According to DD-RSH-CAM, substitutional nitrogen on the oxygen site in lithium calcium germanate (Li₂CaGeO₄) (I4̄2m) has a (+1/0) level relative to the valence band maximum of 2.97 eV, a (+1/0) level's depth below the conduction band minimum of 5.22 eV, a (0/-1) level relative to the valence band maximum of 4.37 eV and a (0/-1) level's depth below the conduction band minimum of 3.82 eV.